First-principles data

Al-doped 180° (010) domain wall (Al on the Hf site) in the polar orthorhombic Pca2_1 phase of HfO<sub>2</sub>, DW type: locally Pbca with tetragonal pattern inverted and no polar-layer offset, charge: -1, defect position in nonpolar parent cell: (0, 0, 0), DW area per defect: 53 Å²
functional: PBEsol on r²SCAN+rVV10 geometries
remark: not checked against measurements; uncorrected for its images' field, which can attract the wall
defect-to-DW binding energy (positive means attraction): 0.010 eV
magnitude of ΔE between the domains on either side of the wall: 0.000 eV

W-doped 180° (100) domain wall (W on the Hf site) in the polar orthorhombic Pca2_1 phase of Hf<sub>0.5</sub>Zr<sub>0.5</sub>O<sub>2</sub>, with the tetragonal pattern reversed and the polar layers in register, cations ordered in planes that alternate along c, charge +2, defect at (0, 0, 0) of the non-polar parent's cell, one defect per 51 Å² of wall
functional: HSE06 on r²SCAN+rVV10 geometries
remark: not checked against measurements; uncorrected for its images' field, which can attract the wall
defect-to-DW binding energy (positive means attraction): 0.170 eV
magnitude of ΔE between the domains on either side of the wall: 0.010 eV

Te-doped 180° (010) domain wall (Te on the Hf site) in the polar orthorhombic Pca2_1 phase of Hf<sub>0.5</sub>Zr<sub>0.5</sub>O<sub>2</sub>, tetragonal mode flipped at the wall with zero polar-layer shift (local Pbca stacking), (001)-layered cations, defect charge 0, located at (0, 0, 0) of the nonpolar prototype cell, areal defect density 1/(53 Å²)
functional: r²SCAN+rVV10
remark: not checked against measurements
defect-to-DW binding energy (positive means attraction): 0.029 eV
magnitude of ΔE between the domains on either side of the wall: 0.000 eV

H in place of N at the 180° domain wall on (10-10) in wurtzite AlN, the zigzag inversion boundary IDB*, charge +2, one defect per 93 Å² of wall
functional: LDA on r²SCAN+rVV10 geometries
remark: not checked against measurements; uncorrected for its images' field, which can attract the wall
defect-to-DW binding energy (positive means attraction): 0.520 eV
magnitude of ΔE between the domains on either side of the wall: 0.000 eV

F-for-O substitution at the (100) 180° domain wall of tetragonal PbTiO<sub>3</sub>, a and b locked to those of SrTiO<sub>3</sub>, defect with q = +1 at (0.5, 0.5, 0) (non-polar parent cell, fractional), A<sub>wall</sub> = 65 Å² per defect
functional: r²SCAN on r²SCAN+rVV10 geometries
remark: not checked against measurements; uncorrected for its images' field, which can attract the wall
defect-to-DW binding energy (positive means attraction): 0.164 eV
magnitude of ΔE between the domains on either side of the wall: 0.001 eV

substitutional Si on the Hf site with a paired O vacancy at the 180° domain boundary on the (010) plane in polar Pca2₁ HfO<sub>2</sub>, Pbca-type DW (tetragonal-mode reversal, no polar-layer shift), charge state 0, complex at (0, 0, 0) and (0.25, -0.25, -0.25) of the nonpolar parent, 3-coordinate O site, 53 Å² of DW per complex
functional: r²SCAN on r²SCAN+rVV10 geometries
remark: not checked against measurements; the defect partly reverses its neighbours
defect-to-DW binding energy (positive means attraction): -0.023 eV
magnitude of ΔE between the domains on either side of the wall: 0.038 eV

Hf_Nb at the 180° (11-20) DW in R3c-LiNbO<sub>3</sub>, Y wall, defect charge -1 e, site (0, 0, 0) of the paraelectric rhombohedral parent cell, A<sub>wall</sub> = 82 Å² per defect
functional: LDA on r²SCAN+rVV10 geometries
remark: not checked against measurements; uncorrected for its images' field, which can attract the wall
defect-to-DW binding energy (positive means attraction): 0.060 eV
magnitude of ΔE between the domains on either side of the wall: 0.003 eV

Sr in place of Ba at the 180° domain wall on (100) in tetragonal BaTiO3, with a and b clamped to SrTiO3, charge 0, defect at (0, 0, 0) of the non-polar parent's cell, one defect per 65 Å² of wall
functional: HSE06 on r²SCAN+rVV10 geometries
remark: not checked against measurements
defect-to-DW binding energy (positive means attraction): 0.000 eV
magnitude of ΔE between the domains on either side of the wall: 0.000 eV

Al vacancy at the 180° domain wall on (10-10) in wurtzite AlN, IDB*-type inversion domain wall (zigzag), defect in the -3 charge state, areal defect density 1/185 Å⁻²
functional: HSE06 on r²SCAN+rVV10 geometries
remark: not checked against measurements; uncorrected for its images' field, which can attract the wall
defect-to-DW binding energy (positive means attraction): 0.699 eV
magnitude of ΔE between the domains on either side of the wall: 0.001 eV

Sc-doped 180° (010) domain wall (Sc on the Hf site) in the polar orthorhombic Pca2_1 phase of Hf<sub>0.5</sub>Zr<sub>0.5</sub>O<sub>2</sub>, tetragonal distortion pattern retained, polar layers in registry, alternating (001) cation planes, q = -1, defect at fractional coordinates (0, 0, 0) of the nonpolar parent, 53 Å² of wall per defect
functional: PBEsol on r²SCAN+rVV10 geometries
remark: not checked against measurements; uncorrected for its images' field, which can attract the wall
defect-to-DW binding energy (positive means attraction): 0.001 eV
magnitude of ΔE between the domains on either side of the wall: 0.000 eV

Si in place of Zn at the 180° domain wall on (21-30) in wurtzite ZnO, an IDB* with a kink every 2½ cells, whose step moves those kinks, charge +2, one defect per 89 Å² of wall
functional: PBEsol on r²SCAN+rVV10 geometries
remark: not checked against measurements; uncorrected for its images' field, which can attract the wall
defect-to-DW binding energy (positive means attraction): 0.186 eV
magnitude of ΔE between the domains on either side of the wall: 0.001 eV

Y in place of Hf paired with a vacancy of O at the 180° domain wall on (100) in polar orthorhombic (Pca21) HfO2, with the tetragonal pattern reversed and the polar layers in register, charge +1, defect at (0, 0, 0) and (-0.25, -0.25, 0.25) of the non-polar parent's cell, 3-fold O site, one defect per 51 Å² of wall
functional: r²SCAN+rVV10
remark: not checked against measurements; the wall slides freely from some places; the wall is held partway through a step, so it depends on the defects' spacing; uncorrected for its images' field, which can attract the wall
defect-to-DW binding energy (positive means attraction): 1.137 eV